chalcopyrite AgGaSe2 (I-42d), interstitial Se | r2SCAN with HSE06 band edges | unpaired electrons (charge +1): 1 | unpaired electrons (charge 0): 0.00
AlVO4 (C2/m), V vacancy | r2SCAN with HSE06 band edges | unpaired electrons (charge +1): 0.00 | unpaired electrons (charge 0): 1 | unpaired electrons (charge -1): 2 | unpaired electrons (charge -2): 1 | unpaired electrons (charge -3): 0.00 | unpaired electrons (charge -4): 1
Hg2Ge2AsP3 (#5), vacancy on the P sublattice, 4c site (0.25, 0.24, 0.28) | r2SCAN with HSE06 band edges (remark: further charges may be stable) | unpaired electrons (charge 0): 1 | unpaired electrons (charge -1): 0.00
15R-silicon carbide, B substitutional on Si, Wyckoff position 3a (0, 0, 0.53) | r2SCAN with HSE06 band edges (remark: further charges may be stable) | unpaired electrons (charge 0): 1 | unpaired electrons (charge -1): 0.00